Computed values

[DFT-r2SCAN] inverse spinel Fe2NiO4 [#74], (211) surface (remark: may be polar): specific surface energy = 1.5 J/m²
[AMSET without the carriers' screening of phonons (r²SCAN's bands fitted to HSE06's, with spin-orbit coupling)] rhombohedral In2Te6Zn3 [#146]: μ_e (AMSET, 900 K) = 62 cm²/Vs, maximum n-type power factor at 900 K (AMSET) = 13.3 μW/(cm K²), S (AMSET, n_e = 10¹⁹ cm⁻³, T = 900 K) = -270 uV/K, zT_max (n-type, 900 K, assumed κ_lat) = 0.48, AMSET electron mobility along the second-best axis at 900 K = 76 cm²/Vs, electron POP scattering rate at 900 K (undoped crystal) = 100.6 per ps
[DFT-r2SCAN] α-O6SrTa2: MFP below which phonons contribute 50% of κ_lat at 300 K (r²SCAN, BTE) = 18.5 nm, four-phonon contribution to the total scattering rate of heat-carrying phonons at 300 K (BTE, r2SCAN) = 4.9 %
[DFT-r2SCAN] CaBiO3 [R3]: lattice thermal conductivity along the a axis at 300 K from the Boltzmann transport equation with r2SCAN = 3.81 W/m·K, κ_L along b at 300 K (r2SCAN, phonon BTE) = 3.81 W/m·K, r2SCAN BTE lattice thermal conductivity along c at 300 K = 3.31 W/m·K, MFP below which phonons contribute 50% of κ_lat at 300 K (r²SCAN, BTE) = 54.0 nm, directionally averaged lattice thermal conductivity κ_l at 300 K for a monoisotopic composition (Peierls–Boltzmann equation, r2SCAN) = 3.65 W/m·K, four-phonon contribution to the total scattering rate of heat-carrying phonons at 300 K (BTE, r2SCAN) = 7.0 %
[DFT-r2SCAN] monoclinic CaO3Te [#4]: calculated density = 4.17 g/cm³, E_hull (compound itself excluded from the hull) = 16 meV atom⁻¹, cohesive energy of the solid = 4.69 eV/atom
[DFT-r2SCAN] Mg3Nb2O8 [I41/a]: mean atomic volume = 11 Å³ per atom
[Boltzmann equation in PET-MAD, on a structure that the potential relaxed and DFT didn't] TlAgCdTe3 [Cm], temperature: 300: mode-averaged relative phonon linewidth ⟨Γ/ω⟩ (MLFF + BTE, 300 K) = 5.20 %, ratio of coherences' conductivity κ_C to total lattice thermal conductivity at 300 K (Boltzmann equation, machine-learned force field) = 6.14 %, 4-phonon scattering normalised by total scattering for heat-transporting modes at 300 K (phonon Boltzmann equation, MLFF) = 34.5 %, Λ at κ_cum/κ_L = 0.5 (MLP-based phonon BTE, 300 K) = 55.6 nm
[r²SCAN+U, with HSE06's ε∞] Ni-diopside (CaNiO6Si2): ε_s = 8; vs experiment: static permittivity = 8.3 (monoclinic C2/c, ceramic, at 8-12 GHz, corrected for porosity)
[G0W0@r²SCAN, with spin-orbit coupling where it matters, averaged at 300 K, over all directions] AgZnInSe3 [Cm], start: r²SCAN, carriers: holes: average hole effective mass (G0W0) = 0.65 m₀
[G0W0@r²SCAN] orthorhombic Ba3HgTl [#63]: G0W0 quasiparticle lifetime of electrons 2 eV above the Fermi level = 3.5 fs, single-shot GW inelastic MFP of excited electrons at 2 eV = 0.9 nm, single-shot GW inelastic MFP of excited electrons at 5 eV = 0.4 nm, G0W0 quasiparticle lifetime of holes 2 eV below the Fermi level = 1.4 fs, hole IMFP at 2 eV (G0W0) = 0.5 nm
[r²SCAN+rVV10] orthorhombic CCl2F2 [#43], (110) surface: specific surface energy = 0.1 J/m²
[DFT-r2SCAN] β-Gd2Mo3O12 [#113]: calculated density = 4.47 g/cm³, E_hull (compound itself excluded from the hull) = 10 meV atom⁻¹, cohesive energy of the solid = 6.16 eV/atom; vs experiment: Gd2Mo3O12 (phase not stated): density = 4.58 g/cm³ (single crystal)